AlCrRhO6 (P42nm) by r²SCAN => elastic shear modulus 114 GPa, E 295 GPa, negative ratio of transverse to axial strain 0.29, density 5.36 g/cm^3, B 237 GPa, universal anisotropy index A^U 2.0
Ir2CaGeSi (I4mm) by r²SCAN => elastic shear modulus 87.9 GPa, E 218 GPa, negative ratio of transverse to axial strain 0.24, density 10.1 g/cm^3, B 138 GPa, universal anisotropy index A^U 0.23
YPd2Ga (Pnma) by r²SCAN => elastic shear modulus 34.5 GPa, E 94.5 GPa, negative ratio of transverse to axial strain 0.37, density 8.47 g/cm^3, B 117 GPa, universal anisotropy index A^U 0.51
SnTi2Y (Cmcm) by r²SCAN => elastic shear modulus 52.6 GPa, E 131 GPa, negative ratio of transverse to axial strain 0.25, density 5.61 g/cm^3, B 86.7 GPa, universal anisotropy index A^U 0.98
Ni2La5As (I4/mcm) by r²SCAN => elastic shear modulus 10.3 GPa, E 29.0 GPa, negative ratio of transverse to axial strain 0.41, density 6.94 g/cm^3, B 50.8 GPa, universal anisotropy index A^U 1.8
SrCu2Ga (R-3m) by r²SCAN => elastic shear modulus 28.4 GPa, E 73.7 GPa, negative ratio of transverse to axial strain 0.30, density 5.70 g/cm^3, B 58.0 GPa, universal anisotropy index A^U 3.1
Y2CoInC (P4/mmm) by r²SCAN => elastic shear modulus 55.7 GPa, E 140 GPa, negative ratio of transverse to axial strain 0.26, density 6.21 g/cm^3, B 93.6 GPa, universal anisotropy index A^U 1.0
Sc8Cu2Ga (C2/m) by r²SCAN => elastic shear modulus 32.9 GPa, E 84.8 GPa, negative ratio of transverse to axial strain 0.29, density 4.01 g/cm^3, B 66.4 GPa, universal anisotropy index A^U 0.51
face-centered cubic elemental silver by r²SCAN => elastic shear modulus 29.6 GPa, E 81.2 GPa, negative ratio of transverse to axial strain 0.37, density 10.4 g/cm^3, B 104 GPa, universal anisotropy index A^U 1.4 [experimental value: shear modulus = 28.6 GPa, Young's modulus = 79 GPa (fcc), Poisson's ratio = 0.364 (296 K, annealed, >99.9% purity), density = 10.5 g/cm³ (pure), bulk modulus = 104 GPa (fcc)]
ZnPtTi6 (Pm-3) by r²SCAN => elastic shear modulus 58.4 GPa, E 154 GPa, negative ratio of transverse to axial strain 0.31, density 7.11 g/cm^3, B 138 GPa, universal anisotropy index A^U 0.19
Ca2Sr2P2O (I4/mmm) by r²SCAN => elastic shear modulus 45.6 GPa, E 110 GPa, negative ratio of transverse to axial strain 0.20, density 3.37 g/cm^3, B 61.2 GPa, universal anisotropy index A^U 0.10
NiFeNb4 (P4/mcc) by r²SCAN => elastic shear modulus 60.1 GPa, E 163 GPa, negative ratio of transverse to axial strain 0.36, density 8.55 g/cm^3, B 189 GPa, universal anisotropy index A^U 0.30
SnCa2SrTe4 (P2/m) by r²SCAN+rVV10 => elastic shear modulus 24.8 GPa, E 61.9 GPa, negative ratio of transverse to axial strain 0.25, density 4.95 g/cm^3, B 41.2 GPa, universal anisotropy index A^U 1.3
Ta2C (ditantalum carbide) (Pnma) by r²SCAN => elastic shear modulus 159 GPa, E 400 GPa, negative ratio of transverse to axial strain 0.26, density 15 g/cm^3, B 274 GPa, universal anisotropy index A^U 0.14 [experimental value: Ta2C (P-3m1): density = 15.1 g/cm³ (298 K)]
GaZnHf (P6_3/mmc) by r²SCAN => elastic shear modulus 87.0 GPa, E 213 GPa, negative ratio of transverse to axial strain 0.22, density 10.5 g/cm^3, B 128 GPa, universal anisotropy index A^U 0.25
C16H12CuN4O4 (C2/c) by r²SCAN+rVV10 => elastic shear modulus 7.1 GPa, E 17.7 GPa, negative ratio of transverse to axial strain 0.24, density 1.78 g/cm^3, B 11.1 GPa, universal anisotropy index A^U 2.2